Calculated properties

- LiH₂N [C2/c], 2D sheet, 1 layer: GLLB-SC electron band mass 0.66 mₑ
- InHS [P-1], As on the S site (As_S), 1 in 8: HSE06+D3(BJ) (remark: doubtful: it includes the strain energy of another functional's geometry) energy of substitution 2.41 eV
- ordered Cd₀.₇₅Zn₀.₂₅S₀.₇₅Se₀.₂₅ [Cm], (010) slab, 4.1 Å film: HISS conduction band minimum below the vacuum level 3.27 eV
- Ag₄Zn₂Al [Cmmm], neutral Ag-site vacancy (V_Ag) (10-fold site), 28-atom cell: r²SCAN (remark: doubtful) average DOS within approximately ±0.4 eV of the Fermi level 0.282 states/eV per atom